Simulation summary

We ran DFT (PBEsol) on a (110) film of LiIrGa2 (about 8 Å thick, with Mg for the outermost Li) and found that its work function Φ is 3.92 eV.